DFT results

formula; system; theory; remark; E(+2/0) − E_V, with E_V of amorphous In₂O₃ [eV]
Zn_In with added H near the a-HfO₂/a-In₂O₃ interface; 3.1 Å deep in a-In₂O₃, measured from interface 1; TASK; "one site in one model; the glass itself may hold the carrier; involves a charge at which the stack's own anions bond to each other; its depth differs with its charge; the same calculation in HSE06 missed its lab check"; 0.42